First-principles data

crystal & symmetry & system & method & remark & electron band mass [m0] & lab value \\
\hline
Mg2CdZnO4 & Pm, monoclinic & - & r²SCAN & - & 0.27 & - \\
SiO2 & Pna2_1, orthorhombic & (001) plane strained biaxially by +3%, remaining dimensions unchanged & vdW-DF2 & - & 0.57 & SiO2 (amorphous): electron mass 0.5 m_e (film, tunnelling effective mass, thermally grown thin oxide, Fowler-Nordheim tunnelling) \\
K3Ca2Cl7 & I4/mmm, tetragonal & - & mBJ & - & 1.02 & - \\
GeSi2N4 & Pm & +1.5% uniaxial strain along [100] & GFN1-xTB (tight binding) & doubtful & 1.23 & - \\
Ta3VS10 & Amm2, orthorhombic & - & AM05 & doubtful & 1.60 & - \\
InGaSe2 & R3m & - & r2SCAN+D3(BJ)-ATM & - & 0.13 & - \\
PbWSe4 & I4_1/a, tetragonal & - & GGA-PBEsol & doubtful: the gap is so narrow that the bands may be inverted & 1.20 & - \\
MgCd2ZnSe4 & Pm, monoclinic & - & GGA-PBEsol & - & 0.10 & - \\
In2Te3 & - & 2D sheet & GGA-PBE & - & 0.17 & - \\
PbMgSSe & Pmm2 & - & r²SCAN & - & 0.44 & - \\
Hf2SnSiO8 & I-4m2, tetragonal & - & LDA & - & 0.59 & - \\
ScInAl2O6 & R3, rhombohedral & - & WC & - & 0.40 & - \\
RbAlO2 & Fd-3m, cubic & under biaxial strain of +1.6% in the (111) plane & GGA-PBEsol & - & 0.38 & - \\
PbSnSSe & Pm, monoclinic & - & rev-vdW-DF2 & - & 0.18 & - \\
Ge2SiN4 & Cc & - & r2SCAN+D3(BJ)-ATM & - & 0.30 & - \\
Ba2AlTaO6 & P4/mmm, tetragonal & - & RPBE & doubtful & 0.43 & - \\
ordered AlP0.75As0.25 & Cm, monoclinic & uniaxially strained by -1.2% along [010] & r²SCAN & - & 0.32 & - \\
In3GaSe2S2 & P3m1, trigonal & (0001) plane strained biaxially by -3%, remaining dimensions unchanged & PBE+D3(BJ) & - & 0.13 & - \\
BaMg2F6 & P-3m1, trigonal & - & GGA-PBEsol & - & 0.48 & - \\
HgInGaTe4 & Ama2, orthorhombic & - & mBJ & - & 0.19 & - \\
HfGe2SiO8 & Pm, monoclinic & - & r²SCAN & - & 0.46 & - \\
TiSiO4 & P6_3mc, hexagonal & - & LDA+U & - & 3.25 & - \\
KI & Fm-3m, cubic & at a pressure of 4.5 GPa & GGA-PBEsol & - & 0.46 & KI (Fm-3m) at ambient pressure: electron mass 0.4 m_e (band mass, cyclotron resonance) \\
Sc2PbSnO6 & Pmm2, orthorhombic & - & GGA-PBEsol & - & 0.82 & - \\
K2BiNbO6 & Fm-3m, cubic & - & GGA-PBEsol & - & 0.26 & - \\
Na2PtO6 & R-3, rhombohedral & at a pressure of 6 GPa & GGA-PBEsol & doubtful & 1.40 & - \\
InGaAlP3 & Imm2 & +3% biaxial strain in the (001) plane & revPBE & - & 0.11 & - \\
Ba2LaAg5S6 & C2/m, monoclinic & under biaxial strain of +2.4% in the (001) plane & GGA-PBEsol & - & 0.57 & - \\
ordered Hg0.2Mg0.8Te & I-4, tetragonal & - & r²SCAN & - & 0.22 & - \\
GaAs & - & under biaxial strain of -1% in the (110) plane & TASK & - & 0.08 & unstrained GaAs (F-43m): electron mass 0.067 m_e (bulk) \\
Sr2AlTaO6 & P4/mmm, tetragonal & under biaxial strain of +1% in the (001) plane & GGA-PBEsol & doubtful & 0.40 & - \\
ordered MoS1.5Te0.5 & - & 2D sheet, biaxial strain ε∥ = +3% & GGA-PBE & - & 0.43 & - \\